{"compound": "(0001) face of beta-Si3N4 carrying 6.0 NH2 and 6.0 NH groups per square nanometer", "system": "etch step (*N)2SiF2 + HF(g) + MeOH(g) → (*N)SiF3 + *NH + CH3OH(g) (HF breaking the Si-N back bond, with MeOH as the proton's relay; once the site has reacted with 1 HF; the site also has a dative bond to *NH2), 1.50 nm² cell", "method": "HSE06-D3(BJ)//r2SCAN+rVV10", "calculated HOMO–LUMO gap of the thin slab before the step, including surface states [eV]": 4.39, "HOMO level of the slab before the etch step (E_vac = 0) [eV]": -5.19, "position of the slab's lowest empty level prior to reaction, with the vacuum level set to zero [eV]": -0.80, "calculated Eg (thin slab with surface states, after the step, any gaseous product desorbed) [eV]": 4.42, "vacuum-referenced energy of the slab's highest occupied state after reaction and desorption of any volatile product [eV]": -5.13, "slab LUMO energy vs. vacuum after reaction, with any gas-phase product removed [eV]": -0.72}
{"compound": "OH-terminated SiO2(101) (α-cristobalite, single silanols, 4.9 OH nm⁻²)", "system": "etch step (*O)2SnF2 + H2O(g) → (*O)SnF2(OH) + *OH (H2O breaking the Sn-O back bond; once the site has reacted with 1 HF; Sn in place of the reacting Si atom; the site also has a dative bond to *OH), 1.63 nm² cell", "method": "HSE06-D3(BJ)//r2SCAN+rVV10", "calculated HOMO–LUMO gap of the thin slab before the step, including surface states [eV]": 6.07, "HOMO level of the slab before the etch step (E_vac = 0) [eV]": -9.27, "position of the slab's lowest empty level prior to reaction, with the vacuum level set to zero [eV]": -3.20, "calculated gap between the highest occupied and lowest unoccupied levels of the thin slab with adsorbed products, including surface states [eV]": 6.19}
{"compound": "(111)-oriented silicon in which every top surface atom carries one F atom", "system": "etch step (*Si)2SiF2 + HCl(g) → (*Si)SiClF2 + *SiH (HCl breaking the Si-Si back bond; once the site has reacted with 1 F2), 1.15 nm² cell", "method": "r2SCAN+rVV10", "remark": "an adsorbed atom starts beneath the surface; its k-points omit Γ, so the gap may be too wide", "calculated HOMO–LUMO gap of the thin slab before the step, including surface states [eV]": 1.47, "calculated thin-slab band gap including surface states at the transition state [eV]": 1.47}
{"compound": "otherwise H-covered 4H-SiC(000-1)", "system": "reaction H(g) + SiH3* → SiH2* + H2(g) (abstraction by a radical) at a surface C atom, a neighbouring C bears H, 0.98 nm² cell", "method": "r2SCAN+rVV10", "remark": "its k-points omit Γ, so the gap may be too wide", "calculated HOMO–LUMO gap of the thin slab before reaction (including surface states) [eV]": 3.24, "calculated post-reaction bandgap of the thin slab with surface states included and any volatile product desorbed [eV]": 2.05}
{"compound": "(NH2 + H)/AlN(10-10) (1 NH2 per top Al site, 1 H per top N site)", "system": "etch step *Al + *NH2 + HF(g) + HF(g) → *Al-F + HF(g) + NH3(g) (HF turning NH2 into NH3, with a second HF as the proton's relay), 0.93 nm² cell", "method": "HSE06-D3(BJ)//r2SCAN+rVV10", "calculated HOMO–LUMO gap of the thin slab before the step, including surface states [eV]": 4.91, "HOMO level of the slab before the etch step (E_vac = 0) [eV]": -5.93, "position of the slab's lowest empty level prior to reaction, with the vacuum level set to zero [eV]": -1.01, "calculated Eg (thin slab with surface states, after the step, any gaseous product desorbed) [eV]": 4.93, "vacuum-referenced energy of the slab's highest occupied state after reaction and desorption of any volatile product [eV]": -6.23, "slab LUMO energy vs. vacuum after reaction, with any gas-phase product removed [eV]": -1.30}
{"compound": "H/Si0.5Ge0.5(100)-(2×1) at a coverage of one H on each dimer atom", "system": "etch step (*Ge)2(*SiH)GeH + Br(g) → (*Ge)2(*SiH)Ge• + HBr(g) (Br• taking H), 1.22 nm² cell", "method": "HSE06-D3(BJ)//r2SCAN+rVV10", "remark": "its k-points omit Γ, so the gap may be too wide; one random arrangement of the alloy", "calculated HOMO–LUMO gap of the thin slab before the step, including surface states [eV]": 2.07, "HOMO level of the slab before the etch step (E_vac = 0) [eV]": -5.27, "position of the slab's lowest empty level prior to reaction, with the vacuum level set to zero [eV]": -3.20, "calculated Eg (thin slab with surface states, after the step, any gaseous product desorbed) [eV]": 1.23, "vacuum-referenced energy of the slab's highest occupied state after reaction and desorption of any volatile product [eV]": -5.14, "slab LUMO energy vs. vacuum after reaction, with any gas-phase product removed [eV]": -3.91}
{"compound": "(111)-oriented germanium in which every top surface atom carries one H atom", "system": "etch step (*Ge)GeI3 → *GeI + GeI2(g) (GeI2 leaving), 1.25 nm² cell", "method": "r2SCAN+rVV10", "remark": "its k-points omit Γ, so the gap may be too wide", "calculated HOMO–LUMO gap of the thin slab before the step, including surface states [eV]": 1.18, "calculated Eg (thin slab with surface states, after the step, any gaseous product desorbed) [eV]": 1.49}
{"compound": "bare (10-10) surface of GaN", "system": "etch step CH2F2(g) → CH2F (on 1 N) + F (on 1 Ga) (CH2F2 breaking its C-F bond), 0.99 nm² cell", "method": "HSE06-D3(BJ)//r2SCAN+rVV10", "calculated HOMO–LUMO gap of the thin slab before the step, including surface states [eV]": 2.82, "HOMO level of the slab before the etch step (E_vac = 0) [eV]": -6.32, "position of the slab's lowest empty level prior to reaction, with the vacuum level set to zero [eV]": -3.50, "calculated thin-slab band gap including surface states at the transition state [eV]": 2.28, "calculated gap between the highest occupied and lowest unoccupied levels of the thin slab with adsorbed products, including surface states [eV]": 2.92}